Q: What does r2SCAN+rVV10 give for H2 adsorbed on a full inhibitor layer of butanethiol (bound by BuSH + OH* → C4H9S* + H2O; 3.0 per nm²) on hydroxylated m-ZrO₂(-111) with 4.5 bridging OH/nm² (1.33 nm² cell) (remark: the reference surface relaxed to a lower form)?
A: The shortest distance from the molecule's H to the surface's Zr is 2.47 Å and the net Bader charge of the adsorbed molecule is 0.00 e.